PBE run on InSc4N5 (C2/m), Se_N defect (next to 2 In and 4 Sc), substituted fraction x = 1/15 finished: substitution energy E_sub = 2.53 eV
PET-OMat-S (machine-learned potential) run on cubic perovskite potassium magnesium fluoride, Cu_Mg defect, substituted fraction x = 1/7 finished: substitution energy E_sub = 6.30 eV
SevenNet-0 (machine-learned potential) run on Li2ClBr (P4/mmm), Mg_Li defect (next to 2 Br and 4 Cl), substituted fraction x = 1/16 finished: substitution energy E_sub = 0.22 eV
LDA run on MoSTe (P3m1), P_Te defect (site 3 of 4), substituted fraction x = 1/12 (remark: doubtful: it includes the strain energy of another functional's geometry) finished: substitution energy E_sub = 0.17 eV